Calculated properties

When SrMnSb2 in P4/nmm, tetragonal is calculated with rVV10 (remark: not the ground state; doubtful), the DOS spin polarization near EF is -18.10 %.